DFT results

SrVCoP2 (space group I-4m2, No. 119), substitutional manganese on the cobalt site, 1 in 5; MACE-MPA-0 (machine-learned potential); energy of substitution 0.2 eV
Ta3Mo5 (space group I4mm, No. 107), substitutional titanium on the tantalum site (next to 8 Mo and 6 Ta), 1 in 12; SevenNet-0 (machine-learned potential); energy of substitution -0.1 eV